Simulation summary

Q: What does vdW-DF-cx give for trigonal Sr2TeI2 (P-3m1, trigonal) (-1% biaxial strain parallel to (0001)) (remark: without LO-TO splitting)?
A: The top zone-centre optical mode is 159 cm⁻¹.

Q: What does Stillinger-Weber (force field) give for Cd3HgSe2Te2 (P3m1) (remark: without LO-TO splitting)?
A: The top zone-centre optical mode is 246 cm⁻¹.

Task: estimate the SevenNet-0 (machine-learned potential) result for RbReCl6 (R-3) (+1% biaxial strain in the (10-10) plane) (remark: without LO-TO splitting).
Answer: top zone-centre optical mode 328 cm⁻¹

Q: What does PBEsol give for trigonal Ga2Zn2YSr (P-3m1, trigonal) (remark: without LO-TO splitting)?
A: The top zone-centre optical mode is 211 cm⁻¹.

Task: estimate the PBEsol result for orthorhombic AlMo3 (Cmcm, orthorhombic) (remark: without LO-TO splitting).
Answer: top zone-centre optical mode 352 cm⁻¹

Task: estimate the PBEsol result for hexagonal NbYN2 (P63/mmc, hexagonal) (remark: without LO-TO splitting).
Answer: top zone-centre optical mode 664 cm⁻¹

Q: What does PET-OMat-S (machine-learned potential) give for Pd2LiCd5 (Cmmm) (remark: without LO-TO splitting)?
A: The top zone-centre optical mode is 291 cm⁻¹.

Q: What does PBEsol give for tetragonal Au3RhTa4 (I4/mmm, tetragonal) (remark: without LO-TO splitting)?
A: The top zone-centre optical mode is 198 cm⁻¹.